Computed values

Na2HgF6 (sodium mercury fluoride) in Pnnm
functional: r2SCAN meta-GGA
effective hole mass parallel to b: 21 m0
hole effective mass along a: 46 m0